1. α-GaN, substitutional manganese on the gallium site neighboring a nitrogen interstitial, charge -1, spin 2, about Cs symmetry, nucleus: Ga with 5 N at 1.93 to 2.03 Å, 3.16 Å from the atom with the most spin: r²SCAN on HSE06 geometries (remark: the isotropic part lacks core polarization; in a test radical the isotropic part was over 25% off the all-electron value) gallium-69 contact hyperfine constant 23.6 MHz, Ga-69 dipolar hyperfine constant A_dip (A∥ = A_iso + 2A_dip) 1.34 MHz